Simulation summary

crystal, space group, system, method, a-axis lattice thermal conductivity of a single 100 nm grain [W/(m·K)], b-axis lattice thermal conductivity of a single 100 nm grain [W/(m·K)], c-axis lattice thermal conductivity of a single 100 nm grain [W/(m·K)]
N2 S3 Sc4, C2/m, at a temperature of 300 K, DFT (r2SCAN), 4.6, 9.0, 4.6
Mg₂TaVO₆ (magnesium tantalum vanadium oxide), R3, at a temperature of 600 K, r2SCAN+U, 2.9, 2.9, 2.5
ZnBeS₂ (zinc beryllium sulfide), R3m, at a temperature of 600 K, DFT (r2SCAN), 7.6, 7.6, 4.5
Ba4 Cl6 O1, P6₃mc, at a temperature of 300 K, r2SCAN+rVV10, 0.76, 0.76, 0.73
BaP4Te2, Pnma, at 600 K, r2SCAN+rVV10, 0.46, 2.2, 0.41
MgMnSnO4, Imma, at 600 K, r2SCAN+U, 4.4, 5.7, 4.4
SrZnVF₆ (strontium zinc vanadium fluoride), P312, at a temperature of 300 K, r2SCAN+U, 2.6, 2.6, 2.4
FeAl(BO3)2, R-3, at 600 K, r2SCAN+U, 8.2, 8.2, 6.3
CaAs2, P21/m, at 300 K, DFT (r2SCAN), 1.6, 4.4, 1.3
Au2SeS, Cm, at 600 K, r2SCAN+rVV10, 0.88, 6.0, 2.7
CsTi2Cl7, P2/c, at 300 K, r2SCAN+U+rVV10, 0.52, 0.97, 0.93
CdI2-type CoI₂, -, at a temperature of 300 K, r2SCAN+U+rVV10, 2.4, 2.4, 0.39
B1 Bi1 O3, P2₁/c, at a temperature of 300 K, DFT (r2SCAN), 1.7, 1.8, 1.9
Gd1 P1 S1, Pnma, at a temperature of 300 K, DFT (r2SCAN), 4.6, 6.0, 1.9
CsPd₂F₅ (cesium palladium fluoride), Imma, at a temperature of 300 K, DFT (r2SCAN), 0.71, 1.6, 1.1
PbAc₃Ga₅O₁₄ (lead actinium gallium oxide), P321, at a temperature of 600 K, DFT (r2SCAN), 0.92, 0.92, 1.1
triple perovskite Ba₃NiNb₂O₉, -, at a temperature of 600 K, r2SCAN+U, 2.5, 2.5, 2.1
SrTb₂O₄ (strontium terbium oxide), Pnma, at a temperature of 600 K, DFT (r2SCAN), 1.4, 2.8, 1.3
BiFe₂ScO₆ (bismuth iron scandium oxide), R3, at a temperature of 300 K, r2SCAN+U, 2.7, 2.7, 2.4
Sr2TiO(PO4)2, Cc, at 600 K, DFT (r2SCAN), 1.7, 1.2, 1.5
olivine Tm₂ZnS₄, -, at a temperature of 300 K, DFT (r2SCAN), 1.7, 2.5, 2.2
Sr₂ZnAs₂ (strontium zinc arsenide), Cmc2₁, at a temperature of 300 K, r2SCAN+rVV10, 1.7, 0.74, 1.2
K2Hf3OF12, R-3m, at 600 K, DFT (r2SCAN), 1.2, 1.2, 0.63
Ca2CoWO6, P21/c, at 300 K, r2SCAN+U, 3.4, 3.3, 3.5
Cu2 Ge1 Ni1 O4, P2/m, at a temperature of 600 K, r2SCAN+U, 5.2, 5.6, 8.8
GaAl2P3, Cc, at 300 K, DFT (r2SCAN), 12, 10, 13
F2 Ni1 S6, C2/m, at a temperature of 300 K, r2SCAN+rVV10, 2.5, 0.72, 0.51
InS (indium sulfide), R3m, at a temperature of 300 K, r2SCAN+rVV10, 8.4, 8.4, 0.97
Ni₄Ta₂O₉ (nickel tantalum oxide), P-3c1, at a temperature of 300 K, r2SCAN+U, 4.7, 4.7, 3.8
Ba1 O10 Sc2 Si3, P2₁/m, at a temperature of 300 K, DFT (r2SCAN), 3.1, 2.7, 3.2
AgZn3(CO3)4, C2, at 300 K, DFT (r2SCAN), 1.9, 1.7, 2.1
Cu2 Se2 Si1 Te2 Zn1, Fmm2, at a temperature of 300 K, DFT (r2SCAN), 2.8, 2.9, 2.2